LiGaTe2 (lithium gallium telluride) (P3m1) by rVV10 (remark: doubtful) -> mean density of states in a window of roughly ±0.2 eV centred on E_F 0.323 states/eV per atom
Be2FrBO3F2 (R32), -2% biaxial strain in the (0001) plane by BEEF-vdW -> cell volume per atom 14.5 Å³/atom
MgHgCd2Te4 (Pmm2) by HSE06 (remark: without LO-TO splitting) -> highest-frequency Γ mode without LO–TO splitting 252 1/cm
BiAgBaTe3 (P21/m) by HSE06 -> calculated direct gap E_g,dir 1.342 eV
ZrMgN2 (Pnma), on the lattice of MgTiN2 by Hartree-Fock -> calculated direct gap E_g,dir 9.681 eV
LuGeS (P4/nmm) by PBEsol -> ΔH_f -1.36 eV per atom
Al4YSr (F-43m), -1% biaxial strain in the (110) plane by LDA -> mean density of states in a window of roughly ±0.2 eV centred on E_F 0.559 states/eV per atom, strain energy 1.983 meV/atom, average in-plane stress (tensile positive) -1.653 GPa
In7P4As2Sb (R3m) by PET-OMat-S (machine-learned potential) (remark: without LO-TO splitting) -> highest-frequency Γ mode without LO–TO splitting 306 1/cm
Ca4AsPF2 (Pmm2) by r2SCAN -> hole conductivity effective mass (directional harmonic mean) 0.382 m₀, max. Γ phonon freq. (computed cell) 336.8 1/cm, energy relative to the composition-weighted average of Ca2PF and Ca2AsF in their Pmmn forms 1.689 meV/atom
BaPdSn (P63/mmc), on the lattice of BaCuSn by LDA (VWN) -> mean density of states in a window of roughly ±0.2 eV centred on E_F 0.950 states/eV per atom
CaRu2GeAs (I4mm) by r2SCAN -> mean density of states in a window of roughly ±0.4 eV centred on E_F 0.456 states/eV per atom
HgLi2GeS2Te2 (Fmm2) by r2SCAN (remark: doubtful) -> effective mass of electrons 0.23 m₀
GaAlIn2Se6 (P1) by PET-OMat-S (machine-learned potential) -> transverse sound velocity v_t of the polycrystalline aggregate 1.790 km/s, Debye temperature from elastic wave velocities 192.3 K
WAsO4 (Amm2) by HSE12s -> mean density of states in a window of roughly ±0.4 eV centred on E_F 0.316 states/eV per atom
TaSe2F (Imma) by SevenNet-0 (machine-learned potential) -> lowest ω_opt(Γ) (< 0 if imaginary) -120.8 1/cm
N2H8AtCl (F-43m), at 1.5 GPa by r2SCAN+D3(BJ) (remark: without LO-TO splitting) -> highest-frequency Γ mode without LO–TO splitting 3262 1/cm